Computed values

* amorphous SiO2 with 1.4 free OH per nm², etch step (*O)2SiF2 + HF(g) + H2O(g) → (*O)SiF3 + *OH + H2O(g) (HF breaking the Si-O back bond, with H2O as the proton's relay; once the site has reacted with 1 HF), at the Si that starts bonded to F at 1.58, F at 1.58, O at 1.59 and O at 1.61 Å, whose 1.61 Å bond breaks, 1.45 nm² cell: HSE06-D3(BJ)//r2SCAN+rVV10 (remark: one patch of a glass that a learned potential made; one site of one small amorphous model; other bonds change too; the surface is metastable, as it has a lower form) calculated HOMO–LUMO gap of the thin slab after the step (including surface states, any gaseous product removed) 6.81 eV, slab HOMO energy vs. vacuum after reaction, with any gas-phase product removed -8.49 eV, lowest unoccupied energy level of the slab relative to vacuum after the reaction step and removal of any gaseous product -1.68 eV